Computed values

With r2SCAN+rVV10, calibrated, we obtain for tetragonal Cs2SnH2F4 (space group #139) an IS (119Sn) of 0.77 mm/s.
With r2SCAN+rVV10, calibrated, we obtain for cubic SnH2F2 (space group #229) an IS (119Sn) of 1.25 mm/s.